| formula | space group | system | method | remark | result |
|---|---|---|---|---|---|
| an extra Au atom in amorphous Ru50Ta50 | - | relaxed from the largest voids, mean over sites | RPBE on r²SCAN geometries | the same calculation in r2SCAN missed its lab check; a learned potential made the glass; single hops understate the barrier to diffusion | minimum single-hop barrier 1.34 eV |
| HfO2:La,Al (P21/c monoclinic), La on 3.12% and Al on 3.12% of cation sites, compensating vacancies on 1.56% of O sites | - | zero external stress, random alloy modelled by one Hf30LaAlO63 SQS | r2SCAN | not checked against measurements | relative energy with respect to the ferroelectric Pca2_1 phase -43.3 meV per formula unit |
| GeH(SiH3)F-SiH3 + HO2⁻ reaction in aqueous solution (Ge–Si bond oxidation, SiGe cluster model) | - | with 3 extra water molecules treated explicitly, 1 mol L⁻¹ etchant, oxidation via a multistep mechanism | PBE0-D3(BJ)/SMD//B3LYP-D4 | this method missed its lab check | free energy of the pre-reaction complex with respect to the isolated reactants at 25 °C 16.3 kJ/mol; Gibbs free energy at 25 °C of adduct intermediate Int1 referenced to the infinitely separated reactants 21.4 kJ/mol; Gibbs energy of the second intermediate relative to the separated reactants (with the bond whole, 25 °C) 3.4 kJ/mol; Gibbs energy of the third transition state relative to the separated reactants (Ge-O forms, Ge-Si breaks, O-O breaks and H transfer, 25 °C) 21.2 kJ/mol; relative Gibbs energy of the post-reaction complex (25 °C, separated reactants as zero) -439.6 kJ/mol |
| amorphous In-Ga-Zn-O (In:Ga:Zn = 5:1:6) | - | O atom (bonded to 2 In and 2 Zn; 3.76 Å from the defect) at an O vacancy holding two H (charge +2; as one H on metal and a hydroxyl; the missing O was bonded to 1 In and 3 Zn; nearest metals Zn at 1.8 Å, In at 2.0 Å, Zn at 2.4 Å, Zn at 2.4 Å and In at 3.6 Å) | r2SCAN | such values missed their lab check; a learned potential made the glass; includes a lasting rearrangement of the glass | ¹⁷O quadrupolar coupling constant C_Q -2.71 MHz; EFG tensor asymmetry 0.29 |
| an interstitial O2 molecule in amorphous In-Ga-Zn oxide (In:Ga:Zn = 2:1:1) | - | at a site beside a void where it rests at charge 0 as a triplet O2 molecule, with O bonded to Zn at 2.43 Å, and O bonded to no metal | r2SCAN | a learned potential made the glass; not checked against measurements, and a related check on crystals missed; one site in one model | (0/2-) transition level below the conduction band 0.34 eV |
| adsorbed Ir(CH2CHCH2)2(CH2CHCH) on the Si-terminated (011) facet of IrSi (axes chosen so that b < a < c) | - | - | rev-vdW-DF2 | - | shortest interfacial Ir–Si bond, adsorbate Ir to surface Si 2.33 Å; shortest adsorbate-surface Ir-Ir bond length 2.77 Å; shortest interfacial C–Si bond, adsorbate C to surface Si 1.89 Å; shortest interfacial C–Ir bond, adsorbate C to surface Ir 2.27 Å; r_max(C–C), adsorbate-internal bonds 1.52 Å; maximum Ir–C bond distance in the adsorbate 2.34 Å |
| the aqueous half-reaction [CoF2(H2O)4]⁺ + e⁻ ⇌ [CoF2(H2O)4] | - | - | PBE0-D3(BJ)/SMD//B3LYP-D4 with 12 explicit outer waters | the method's mean absolute error on like measurements is 0.19 V | standard half-cell reduction potential versus SHE 1.91 V |
| EtSH adsorbed on amorphous HfO2 with 6.7 F per nm² | - | associative (non-dissociative) adsorption at 0.84 nm⁻² | HSE06-D3//r²SCAN+rVV10 | not checked against measurements; one small patch, and a learned potential made the glass; the surface is metastable, as it has a lower form | adsorption energy, negative when adsorption is favourable -1.21 eV |
| CH2C(CH)N + O → CHC(CH)N + OH reaction with all species adsorbed on Mo(111) | - | - | r²SCAN+rVV10//rev-vdW-DF2 | the same calculation in rev-vdW-DF2 missed its lab check | Ea relative to separately adsorbed reactants 1.70 eV |
| amorphous In-Ga-Zn-O (In:Ga:Zn = 3:1:1) | - | O atom (bonded to 2 In and 1 Ga; 3.82 Å from the defect) at interstitial H (charge +1; as a hydroxyl; nearest metals Ga at 2.5 Å, Zn at 2.6 Å, In at 2.7 Å, In at 2.9 Å and In at 3.1 Å) | r2SCAN | not checked against measurements; a learned potential made the glass; without the cell's charged background, about 0.2 eV higher per unit of positive charge; with the core hole its sign may differ | initial-state O 1s core-level binding energy shift relative to the O average in the defect-free film 0.33 eV; initial-state O 1s core-level binding energy shift relative to the same atom in the defect-free structure 0.04 eV |
| gas-phase dissociative ionization e⁻ + PMe2(SMe) → PMe2⁺ + SMe + 2 e⁻ | - | - | CCSD(T)//ωB97X-D3(BJ) | not checked against measurements | thermodynamic threshold energy at 0 K 10.80 eV |
| α-Al2O3 | R-3c | S on O's site, net spin 0 μB at charge +4 and 1 μB at charge +3 | HSE06 | it has rearranged away from the named sites; one charge is never the lowest (negative U); an unsure charge correction; the carrier changes its orbital on the way; such barriers missed their lab check, and real ones can be far lower | Marcus barrier height for electron trapping at the defect with charge +4 0.39 eV; Eb,p (classical, CC diagram, q = +3 before capture) 0.08 eV; Marcus-theory energy barrier to hole capture, initial charge +3 0.13 eV |